Within ωB97X-D3(BJ), gaseous HfCl2(NEt2)⁻ (singlet, anion of: dichloro(diethylamido)hafnium) is found to have a Hf-Cl distance (center to ligand) of 2.412 Å, a Hf-N distance of 2.036 Å, a Cl-Hf-Cl angle of 145 degrees and a Cl-Hf-N angle of 107 degrees. gaseous HfClBr2⁺ (singlet, cation of: dibromochlorohafnium) was studied in ωB97X-D3(BJ), where its Hf-Cl distance equals 2.255 Å, its Hf-Br distance (center to ligand) equals 2.395 Å, its Br-Hf-Br angle equals 111 degrees and its Br-Hf-Cl angle equals 111 degrees. the transition state of the gas-phase reaction HfCp2Cl2 + HOSiH2OSiH2OH → Hf(OSiH2OSiH2OH)Cp2Cl + HCl (singlet path; path: proton relay through the neighboring OH; second reactant: a molecular model of a pair of neighbouring silanols; surface modeled: silica) was studied in ωB97X-D3(BJ), where its Hf-Cl distance (breaking bond) equals 3.83 Å, its Hf-Cl Mayer bond order (breaking bond) equals 0.20, its H-O distance (shorter breaking bond) equals 1.08 Å, its H-O Mayer bond order (shorter breaking bond) equals 0.62, its H-O distance (longer breaking bond) equals 1.15 Å and its H-O Mayer bond order (longer breaking bond) equals 0.52. Within ωB97X-D3(BJ), the gas-phase reaction HfCl4 + SiH3OH → Hf(OSiH3)Cl3 + HCl (second reactant: a molecular model of a lone silanol, in its smallest model; surface modeled: silica) is found to have a Hf-Cl distance (reacting bond in the first reactant) of 2.31 Å, a Hf-Cl Mayer bond order (reacting bond in the first reactant) of 1.17, a Hirshfeld charge on the Hf in the first reactant of 0.66 e, a H-O distance (reacting bond in the second reactant) of 0.96 Å and a H-O Mayer bond order (reacting bond in the second reactant) of 0.94. gaseous HfCl3(NiPr2)⁺ (doublet, cation of: trichloro(diisopropylamido)hafnium) was studied in ωB97X-D3(BJ), where its Hf-Cl distance (center to ligand) equals 2.291 Å, its Hf-N distance equals 2.213 Å, its smallest Cl-Hf-Cl angle equals 108 degrees, its largest Cl-Hf-Cl angle equals 114 degrees, its smallest Cl-Hf-N angle equals 106 degrees and its largest Cl-Hf-N angle equals 111 degrees. Within PBE0-D3(BJ), gaseous HfCl4(NH3) is found to have a Hf-Cl distance (centre to ligand) of 2.342 Å, a Hf-N distance (centre to ligand) of 2.390 Å, an intrinsic atomic orbital charge on the central Hf of 1.23 e and a Bader charge on the central Hf of 2.48 e. Within ωB97X-D3(BJ), the gas-phase reaction HfCpCl3 + SiH3NHSiH3 → Hf(N(SiH3)2)CpCl2 + HCl (second reactant: a molecular model of an imide bridge; surface modeled: silicon nitride) is found to have a Hf-Cl distance (reacting bond in the first reactant) of 2.35 Å, a Hf-Cl Mayer bond order (reacting bond in the first reactant) of 1.10, a Hirshfeld charge on the Hf in the first reactant of 0.56 e, a H-N distance (reacting bond in the second reactant) of 1.01 Å and a H-N Mayer bond order (reacting bond in the second reactant) of 0.91. Within ωB97X-D3(BJ), the reactant complex of the gas-phase reaction HfCl4 + Si(OSiH3)3 → HfCl3 + SiCl(OSiH3)3 (doublet; second reactant: a molecular model of an E′ centre, which is a threefold Si with an unpaired electron; surface modeled: silica) is found to have a Hf-Cl distance (bond that the reaction breaks) of 2.37 Å, a Hf-Cl Mayer bond order (bond that the reaction breaks) of 0.99, a Si-Cl distance (bond that the reaction forms) of 3.22 Å and a Si-Cl Mayer bond order (bond that the reaction forms) of 0.08.